First-principles data

compound  functional  remark  result
ThNi$_2$ (0001)/Ge (111) interface  r²SCAN+rVV10 with HSE06 band edges  this method failed a lab check: a barrier's change between two metals on one substrate  electron Schottky barrier 0.384 eV; hole Schottky barrier 0.287 eV
GaP (110) contacted by Os  r²SCAN with HSE06 band edges  this method failed a lab check: a barrier's change between two contacts on one III–V crystal; this method failed a lab check: a barrier's change between two nitrides or other such compounds on Si or Ge  electron Schottky barrier 0.945 eV; hole Schottky barrier 1.29 eV
Nb$_2$Se (001)/BaMg$_2$As$_2$ (10$\bar{1}$1) interface  r²SCAN+rVV10 with HSE06 band edges  this method failed a lab check: a barrier's change between two metals on one substrate  electron Schottky barrier 0.854 eV; hole Schottky barrier 0.720 eV
interface between Pt (111) and Sr-terminated SrHfO$_3$ (010)  r²SCAN+rVV10 with HSE06 band edges  -  electron Schottky barrier 3.34 eV
RuB$_2$ (110)/SiS$_2$ (110) interface  r²SCAN+rVV10 with HSE06 band edges  this method failed a lab check: a barrier's change between two metals on one substrate  electron Schottky barrier 1.15 eV; hole Schottky barrier 2.73 eV
Ta (100)/Ba$_2$ZnSb$_2$ (010) interface  r²SCAN+rVV10 with HSE06 band edges  this method failed a lab check: a barrier's change between two metals on one substrate  electron Schottky barrier 0.157 eV; hole Schottky barrier 0.458 eV
Ni(111) on Y2Si2O7(110) (thortveitite structure)  r²SCAN+rVV10 with HSE06 band edges  -  electron Schottky barrier 2.63 eV
Ru (0001) contact to MoSSe monolayer (Se side down)  r²SCAN+rVV10 with HSE06 band edges  this method failed a lab check: a barrier's change between two contacts, against spectra  electron Schottky barrier 0.941 eV; hole Schottky barrier 1.01 eV
CrB (021)/AlNbO$_4$ (001) interface  r²SCAN+rVV10 with HSE06 band edges  this method failed a lab check: a barrier's change between two metals on one substrate  electron Schottky barrier 0.769 eV; hole Schottky barrier 4.35 eV
FeNi (100)/Mg$_2$Sn (110) interface, coincidence cell 2  r²SCAN+rVV10 with HSE06 band edges  this method failed a lab check: a barrier's change between two metals on one substrate  electron Schottky barrier 0.0973 eV; hole Schottky barrier -0.0563 eV
hexagonal YSi$_2$ (10$\bar{1}$1)/BaZrN$_2$ (001) interface, coincidence cell 2  r²SCAN+rVV10 with HSE06 band edges  this method failed a lab check: a barrier's change between two metals on one substrate  electron Schottky barrier 1.64 eV; hole Schottky barrier 0.342 eV
Pd$_2$Si (10$\bar{1}$0)/InPO$_4$ (010) interface  r²SCAN+rVV10 with HSE06 band edges  this method failed a lab check: a barrier's change between two metals on one substrate  electron Schottky barrier 1.14 eV; hole Schottky barrier 3.39 eV
PtCoO$_2$ (01$\bar{1}$2)/BP (111)B interface  r²SCAN+rVV10 with HSE06 band edges  this method failed a lab check: a barrier's change between two metals on one substrate  electron Schottky barrier 1.33 eV; hole Schottky barrier 0.617 eV
Ag$_2$F (01$\bar{1}$1)/ZnIn$_2$Te$_4$ (001) interface, coincidence cell 2  r²SCAN+rVV10 with HSE06 band edges  this method failed a lab check: a barrier's change between two metals on one substrate  electron Schottky barrier 0.745 eV; hole Schottky barrier 0.701 eV
I4/mmm Pt2Si(112) on Pna21 CdP2(100)  r²SCAN+rVV10 with HSE06 band edges  this method failed a lab check: a barrier's change between two metals on one substrate  electron Schottky barrier 1.15 eV; hole Schottky barrier 0.963 eV
W$_2$B (101)/Ba$_2$ZnSb$_2$ (110) interface  r²SCAN+rVV10 with HSE06 band edges  this method failed a lab check: a barrier's change between two metals on one substrate  electron Schottky barrier 0.335 eV; hole Schottky barrier 0.280 eV